Simulation summary

aqueous conversion of [Ti(C2H3O2)(OH)3(H2O)] (distorted octahedral, singlet, ligand bound by 2 carboxyl O) to [Ti(C2H3O2)(OH)3] (trigonal bipyramidal, singlet, ligand bound by 2 carboxyl O), balanced by liquid water; ligand, in any protonation state: acetate by ωB97M-V/SMD//B3LYP-D4 with no outer waters (remark: not checked against measurements) => standard Gibbs energy change at 25 °C 5.8 kJ/mol
wurtzite-phase Al0.67Sc0.33N(0001) layer between two aluminum (111) contacts held at the same potential, 8 cation planes thick, ordered alloy with zigzag chains of the rarer cation, fcc Al strained to fit the film, abrupt single-domain model, with 1/3 N removed for each outermost cation at its top interface by TASK on r2SCAN+rVV10 geometries (remark: not checked against measurements; an electrode reconstructed) => difference between the polarities in the two interfaces' mean electron barrier (polarized up minus down) -0.30 eV
gaseous As(SiH3)⁺, doublet, rearranged, cation of: (silyl)arsenic by ωB97X-D3(BJ) => As-Si distance 2.242 Å
the third transition state in the aqueous cleavage of the Si-N bond of Si(NHSiH3)(NH2)2-NH2 (a cluster model of silicon nitride) by water (helped by H3PO4), 3 further explicit waters, etchant at 1 mol/L, associative path; at this point: Si-N breaks by ωB97M-V/SMD//B3LYP-D4 => Si-N Wiberg bond order (bond to the leaving group) 0.04, intrinsic atomic orbital charge on the central Si 1.82 e, intrinsic atomic orbital charge on the leaving N -0.86 e
ionizing collision of an electron with a free BeCl2 molecule producing BeCl + Cl⁺ + 2e by r2SCAN-D4//ωB97X-D3(BJ) (remark: not checked against measurements) => thermochemical threshold energy at 0 K 18.47 eV
third intermediate in the aqueous cleavage of the Si-O bond of SiF3-OSiH3 (a cluster model of SiO2) by NH2O⁻, 3 further explicit waters, etchant at 1 mol/L, associative path; at this point: adduct by B3LYP-D4/C-PCM => Si-O distance (bond to the leaving group) 1.673 Å
adsorbed Zn atom on Ir(111) by rev-vdW-DF2 => shortest bond from adsorbate Zn to surface Ir 2.55 Å
substrate-free Hf0.5Zr0.5O2 film 8 cation layers thick, cut parallel to the (011) plane of the monoclinic P21/c crystal, alternately stacked Hf and Zr planes, NH replacing O at a coverage of 1 per 38 Å² cell on each face by r2SCAN+rVV10 (remark: not checked against measurements; sensitive to the arrangement of H) => spacing between cation layers 1 and 2 (counted from the face with the higher vacuum level) 1.299 Å, spacing between cation layers 2 and 3 (counted from the face with the higher vacuum level) 2.252 Å, spacing between cation layers 3 and 4 (counted from the face with the higher vacuum level) 1.497 Å, spacing between cation layers 4 and 5 (counted from the face with the higher vacuum level) 2.169 Å, spacing between cation layers 5 and 6 (counted from the face with the higher vacuum level) 1.496 Å, spacing between cation layers 6 and 7 (counted from the face with the higher vacuum level) 2.237 Å